Computed values

Q: What does LDA give for Sr4Mg2Bi3P (space group Cm) (remark: doubtful: it includes the strain energy of another functional's geometry)?
A: The enthalpy of mixing ΔH_mix from the Cmc21 end members Sr2MgBi2 and Sr2MgP2 is 17.88 meV per atom.